Computed values

MACE-MPA-0 (machine-learned potential) gives TiMoCS (P-6m2) a volume of 12.5 Å³/atom. PBEsol predicts that CuAl3 (Pm-3m, no. 221) has a v_t (polycrystal) of 3.376 km s⁻¹ and a Debye temperature from elastic wave velocities of 460.0 K.